2H-WSe₂ (space group P63/mmc) with V replacing 4.17% of the W atoms (6.7×10²⁰ cm⁻³), bulk layered crystal, charge-neutral dopants in a periodic supercell, lattice of the undoped host from r2SCAN+rVV10, local symmetry -6m2 by r2SCAN+rVV10 (remark: not checked against measurements) → ⟨d_NN⟩ around V 2.484 Å, magnitude of the V off-centring from the lattice site 0.00 Å, ⟨d_NN⟩ of the replaced atom in the pure host 2.533 Å